ordered Mo₀.₂₅W₀.₇₅S₂, ultrathin sheet by DFT (LDA) (remark: doubtful: the cell and its end members may not have kept one structure) → energy of mixing from MoS2 and WS2 as such sheets -1.447 meV/atom